* ZnMg2Se2S (Cmc2_1), Li_{Mg}: r2SCAN with HSE06 band edges (remark: further charges may be stable) acceptor ionization energy (0/−1) 0.94 eV, transition level ε(0/−1) measured down from the CBM 2.59 eV
* ordered Cd0.5Zn0.5GeP2 (I-4), C_{P}: r2SCAN with HSE06 band edges acceptor ionization energy (0/−1) 0.03 eV, transition level ε(0/−1) measured down from the CBM 1.82 eV
* CaGa2As2 (R-3m), Ga vacancy: HSE06 (remark: further charges may be stable) acceptor ionization energy (0/−1) 0.00 eV, transition level ε(0/−1) measured down from the CBM 0.40 eV, transition level ε(−1/−2) measured from the VBM 0.02 eV, transition level ε(−1/−2) measured down from the CBM 0.37 eV, transition level ε(−2/−3) measured from the VBM 0.05 eV, transition level ε(−2/−3) measured down from the CBM 0.34 eV
* CuPN2 (I-42d), Cd_{Cu}: DD-RSH-CAM (remark: further charges may be stable) transition level ε(+1/0) measured from the VBM 4.08 eV, donor ionization energy (+1/0) 0.05 eV
* ordered Hf0.75Zr0.25O2 (P-1), Dy_{Zr}: HSE06 (remark: 4f levels left out) transition level ε(+1/−1) measured from the VBM 0.79 eV, transition level ε(+1/−1) measured down from the CBM 4.72 eV
* ordered Mg0.25Hg0.25Cd0.5Se (I-42m), Fe_{Mg}: HSE06 transition level ε(+1/0) measured from the VBM 0.54 eV, donor ionization energy (+1/0) 1.06 eV
* Lu4Ba3O9 (R32), Vac_{O}, site 9d at 0.55 0 0: r2SCAN with HSE06 band edges (remark: further charges may be stable; The perfect crystal gains by a distortion that a defect or a carrier set off in another calculation, so it is probably unstable at 0 K, and these numbers are for the undistorted form; From another starting structure this defect rearranged the whole cell, so a lower form exists, its energies are upper limits, and its levels may be wrong) transition level ε(+2/+1) measured from the VBM 2.97 eV, transition level ε(+2/+1) measured down from the CBM 1.73 eV, transition level ε(+1/0) measured from the VBM 3.88 eV, donor ionization energy (+1/0) 0.81 eV
* In2TiO5 (indium titanate) (Pnma), Sn_{In}, site 4c at 0.17 0.25 0.74: HSE06 transition level ε(+1/0) measured from the VBM 3.69 eV, donor ionization energy (+1/0) 0.00 eV
* Zn2SrAs2 (P-3m1), Zn_{i}: r2SCAN with HSE06 band edges transition level ε(+2/+1) measured from the VBM 0.39 eV, transition level ε(+2/+1) measured down from the CBM 0.76 eV, transition level ε(+1/0) measured from the VBM 0.74 eV, donor ionization energy (+1/0) 0.40 eV
* NbAgRb2S4 (Fddd), Ag_{Nb}: HSE06 transition level ε(+1/0) measured from the VBM 0.34 eV, donor ionization energy (+1/0) 2.79 eV, acceptor ionization energy (0/−1) 1.34 eV, transition level ε(0/−1) measured down from the CBM 1.79 eV, transition level ε(−1/−2) measured from the VBM 2.39 eV, transition level ε(−1/−2) measured down from the CBM 0.74 eV
* ordered Mg0.25Cd0.75Se (P-43m), Li_{Mg}: DD-RSH-CAM (remark: further charges may be stable) transition level ε(+1/−1) measured from the VBM 0.65 eV, transition level ε(+1/−1) measured down from the CBM 1.99 eV
* CdC4N2H4Cl2 (C2/m), Vac_{H}: r2SCAN+rVV10 with HSE06 band edges transition level ε(+1/0) measured from the VBM 2.50 eV, donor ionization energy (+1/0) 1.35 eV, acceptor ionization energy (0/−1) 3.54 eV, transition level ε(0/−1) measured down from the CBM 0.31 eV